Computed values

amorphous InGaZnO4, In atom (bonded to 6 O; 3.99 Å from the defect) at an O vacancy holding two H (charge 0; as two H on metals; the missing O was bonded to 3 In and 1 Zn; nearest metals In at 1.8 Å, Zn at 2.0 Å, In at 2.2 Å, In at 2.6 Å and Ga at 3.5 Å) by r²SCAN (remark: not checked against measurements; a learned potential made the glass; includes a lasting rearrangement of the glass; with the core hole its sign may differ) -> initial-state ΔBE(In 1s) vs. the In mean in the defect-free film -0.14 eV, defect-induced initial-state shift in the In 1s binding energy of the same atom -0.19 eV